Computed values

At the r²SCAN+rVV10 level, CuGaSe2(110) [I-42d] covered by Na3OCl(110) [Pm-3m] shows a work of separation per unit area of 0.285 J/m², a shortest interatomic distance across the interface of 2.81 Å and an interfacial dipole of -1.07 eV. According to r2SCAN, a Ru/Ga2AsSb(110) Schottky contact has an interfacial energy γ of 0.856 J/m². At the r²SCAN+rVV10 level, Fm-3m ScS(100) on P-3m1 PtS2(0001) (remark: this method failed a lab check: work of separation) shows a work of separation per unit area of 1.00 J/m². At the r²SCAN+rVV10 level, Cmcm ScGe(111) on C2/c Y2GeO5(20-1) shows a shortest interatomic distance across the interface of 1.94 Å and an interfacial dipole of 1.19 eV. According to r2SCAN, melilite-type Ba2MgGe2O7 has a W_adh with Ag(111) (DFT, r²SCAN) of 0.18 J/m², a γ_int with Ag(111) (r2SCAN) of 1.60 J/m² and a wetting ratio W_ad/2γ with Ag(111) (r²SCAN) of 0.10. According to r²SCAN+rVV10, a Pt(111) contact to single-layer ZrSe2 (remark: the sheet didn't stay whole) has a rigid work of separation of 1.37 J/m², a monolayer–substrate separation of 2.42 Å, a WF of the contact of 5.83 eV and a change in vacuum level upon adsorption of the 2D material of -0.710 eV. At the r²SCAN+rVV10 with HSE06 band edges level, CuInS2(110) [I-42d] covered by KTaO3(110) [Pm-3m] shows a valence-band offset (film minus the substrate) of -2.69 eV and a conduction-band offset (film minus the substrate) of -0.453 eV. According to r²SCAN+rVV10, Pm-3m CsAu(110) on P21/m HfS3(001) has a work of separation per unit area of 0.320 J/m², a shortest interatomic distance across the interface of 3.30 Å and an interfacial dipole of -0.769 eV.